DFT results

Al replacing Hg (Al_Hg) (site 2 of 2) in monoclinic ordered Zn0.5Hg0.5S (No. 8) (1 in 9) was studied in PBE, where its cell length a equals 6.975 Å, its unit-cell edge length b equals 12.09 Å, its cell parameter along the c axis equals 6.618 Å, its mean dopant–neighbour distance over the 4 closest atoms equals 2.340 Å and its relative change in volume per atom equals -0.264 %.